DFT results

Crystal	Theory	Remark	ΔE_rxn (species adsorbed separately) [eV]
reaction NH* → H* + N* on N/Ti-terminated TiN(100)	r²SCAN+rVV10//rev-vdW-DF2	not checked against measurements	1.53
the reaction CH3NH2* → CH2NH2* + H* on Al/Sc-terminated Al3Sc(111)	optB88-vdW//rev-vdW-DF2	not checked against measurements	0.14